First-principles data

Crystal; Space group; Case; Functional; Remark; Result
TiVN2; Pmm2, no. 25; (010) in-plane biaxial strain of +2%; LDA (VWN); -; "average DOS within approximately ±0.2 eV of the Fermi level 0.819 states/eV per atom; mean Fermi velocity ⟨vF⟩ 2.034 10⁵ m/s"
TaW2Mo2C5; P3m1; at 1.5 GPa; PBE; -; average DOS within approximately ±0.2 eV of the Fermi level 0.285 states/eV per atom
HfVN2; P-6m2; -; r²SCAN; -; "average DOS within approximately ±0.2 eV of the Fermi level 0.626 states/eV per atom; mean Fermi velocity ⟨vF⟩ 3.780 10⁵ m/s"
TiO; P-62m; -; LDA; doubtful; average DOS within approximately ±0.2 eV of the Fermi level 0.136 states/eV per atom
Ni5Al3; Cmmm, no. 65; (001) in-plane biaxial strain of -3%; PBE; doubtful: the k-mesh, or the interpolation on it, may be too coarse; average DOS within approximately ±0.2 eV of the Fermi level 0.487 states/eV per atom
Te; Pm-3m, no. 221; +2.25% [100]/[001] shear strain; LDA; -; "average DOS within approximately ±0.2 eV of the Fermi level 0.536 states/eV per atom; mean Fermi velocity ⟨vF⟩ 16.27 10⁵ m/s; energy relative to the unstrained structure -0.027 meV per atom; shear stress component 0.041 GPa"
CoMnP; P-62m; +1.5% uniaxial strain along [1-100]; PBEsol; -; "average DOS within approximately ±0.2 eV of the Fermi level 0.581 states/eV per atom; electron spin polarization in an energy window around EF -23.75 %; max. atomic spin moment ms 2.678 μB; energy relative to the unstrained structure 2.063 meV per atom; uniaxial stress (+ tensile, − compressive) 4.150 GPa"
BiSe3; R3m, no. 160; -; r²SCAN; -; "average DOS within approximately ±0.2 eV of the Fermi level 0.652 states/eV per atom; mean Fermi velocity ⟨vF⟩ 6.501 10⁵ m/s"